Simulation summary

[rev-vdW-DF2] NH2 adsorbed on (111)-oriented rhodium after prior adsorption of 1.3 C₅H₅ groups per nm², surface cell area 1.57 nm²: shortest bond from adsorbate N to surface Rh = 2.07 Å, N-H bond length within the adsorbate = 1.02 Å